Simulation summary

* amorphous indium gallium oxide with an atomic In:Ga ratio of 1:1, O atom (bonded to 1 In and 2 Ga at 1.83 to 2.27 Å), sample 3, generated by quenching, no defect introduced: HSE06 on r2SCAN geometries (remark: such values missed their lab check; a learned potential made the glass) quadrupole coupling C_Q of ¹⁷O 5.65 MHz
* gas-phase ion-pair formation e⁻ + HfCpH3 → HfH3⁺ + Cp⁻ + e⁻: B2GP-PLYP-D3(BJ)//ωB97X-D3(BJ) (remark: not checked against measurements) thermochemical threshold energy at 0 K 10.59 eV
* Co(0001) at full monolayer H* coverage on fcc sites, reaction H2 → H* + H*, A = 0.84 nm², P = 10 Pa: transition-state theory on r2SCAN+rVV10 (remark: this method missed its lab check on barriers; assumes that the H is carried off) log10 of the net rate per site in s⁻¹, ignoring competing reactions (150 °C) -11.6, log10 of the net rate per site in s⁻¹, ignoring competing reactions (250 °C) -8.9, log10 of the net rate per site in s⁻¹, ignoring competing reactions (350 °C) -7.1, log10 of the net rate per site in s⁻¹, ignoring competing reactions (450 °C) -5.7
* gas-phase reaction ZrCl3(NiPr2) → ZrHCl3 + iPrN=CMe2: CCSD(T)//PBE0-D3(BJ) (remark: not checked against measurements; the saddle lies below the separated products) activation enthalpy at 298 K (one step) 171.0 kJ/mol
* the reaction cyclo[CH(SiH)CHCHCHCH]* → cyclo[CH(Si)CHCHCHCH]* + H* on Ni/Si-terminated NiSi(010) (axes b < a < c): harmonic transition-state theory on r2SCAN+rVV10//rev-vdW-DF2 (remark: the same calculation in rev-vdW-DF2 missed its lab check on barriers) log10 of the forward rate constant in s⁻¹ (200 °C) 7.0, log10 of the forward rate constant in s⁻¹ (300 °C) 8.1, log10 of the forward rate constant in s⁻¹ (400 °C) 8.9
* the aqueous equilibrium [VO(H2O)5]²⁺ + Cl⁻ ⇌ [VOCl(H2O)4]⁺ + H2O: r2SCAN-D4/SMD//B3LYP-D4 with 12 explicit outer waters (remark: the same calculation in ωB97M-V/SMD missed its lab check; the method's mean absolute error on like measurements is 1.9 log units; a structure keeps a stray imaginary mode) log10 of the binding constant at 25 °C -0.8
* amorphous In-Ga-Zn oxide (In:Ga:Zn = 1:1:4), metal with a share of the trapped electrons at an O vacancy (charge 0): r2SCAN ΔSCF (remark: not checked against measurements; a learned potential made the glass) core-level Zn 2p binding-energy shift (relative to its element's mean in the defect-free film, mean over 13 sites where that is Zn) 0.18 eV, core-level Zn 2p binding-energy shift (relative to its element's mean in the defect-free film, lowest of 13 sites where that is Zn) -0.11 eV, core-level Zn 2p binding-energy shift (relative to its element's mean in the defect-free film, highest of 13 sites where that is Zn) 0.81 eV, scatter (1σ) of the core-level Zn 2p binding-energy shift (over 13 sites where that is Zn) 0.29 eV
* gas-phase reaction SiF(CH3)3 → Si(CH2)(CH3)2 + HF: optB88-vdW//PBE0-D3(BJ) (remark: not checked against measurements) reaction enthalpy at 298 K 353.0 kJ/mol
* BH3 adsorbed on O-precovered Mo(110) with 8.0 O atoms per nm², 1.12 nm² of surface per periodic cell: optB88-vdW//rev-vdW-DF2 (remark: the same calculation in rev-vdW-DF2 missed its lab check on clean surfaces; the layer rearranges into a higher form than its reference, and a lower one may exist) adsorption energy (negative if bound) -1.86 eV, change in adsorption energy from the clean surface (positive if weaker) 0.95 eV
* gaseous CoO(CO)3: r2SCAN-D4//ωB97X-D3(BJ) (remark: the doublet is spin-contaminated, so the true gap may be twice this) energy of the doublet relative to the quartet 18.3 kJ/mol
* (-111) facet of monoclinic HfO2 bearing 2.3 terminal and 2.3 bridging hydroxyl (OH) groups per square nanometer, reaction HfCl4 → HfCl3* + Cl*, cell footprint 1.31 nm²: rev-vdW-DF2//r2SCAN+rVV10 (remark: not checked against measurements; other bonds change too) reaction energy (from the separated reactants to the adsorbed products) -2.39 eV
* cubic Ni2CuSb (Fm-3m), r2SCAN-relaxed structure: r2SCAN + SOC + Boltzmann transport with a constant mean free path (remark: the same calculation in r2SCAN missed its lab check; the lattice has imaginary phonons at 295 K in one or more functionals) ordinary weak-field Hall coefficient at 295 K (negative if electron-like) 0.563 ×10⁻¹⁰ m³/C
* conversion of SiN* to N* + Si* on a δ-Ni2Si(100) slab terminated by its Ni layer (bulk axes b < a < c): rev-vdW-DF2 (remark: not checked against measurements; the surface itself rearranges) reaction energy (each species adsorbed separately) 0.38 eV
* bare (0001) face of ruthenium, RuO4 adsorbed on a full inhibitor layer of (dimethylamino)trimethylsilane (bound by SiMe3(NMe2) → SiC5H14N* + ½ H2; 1.9 per nm²), less one molecule per cell,, A = 1.57 nm², P = 10 Pa: transition-state theory on optB88-vdW//r2SCAN+rVV10 (remark: not checked against measurements; with estimated vibrations) log10 of the equilibrium fractional coverage by the intact molecule, ignoring reactions (250 °C) 0.0
* isolated neutral Rb–Sr atom pair, lowest unrestricted SCF solution located: scalar-relativistic r2SCAN net number of unpaired spins (3.75 Å apart) 1, net number of unpaired spins (4 Å apart) 1
* orthorhombic TiSi2 (Cmcm), silicon monovacancy, Si site, Wyckoff 4c, nearest neighbor Si, d_NN = 2.38 Å: PBEsol + defect scattering theory (remark: not checked against measurements) residual resistivity in the dilute limit (averaged over directions) 38.7 μΩ cm per at.%